Simulation summary

compound; symmetry; method; hole eff. mass (directional harmonic avg.) [mₑ]
MgZnGa4O8; F-43m; WC; 2.352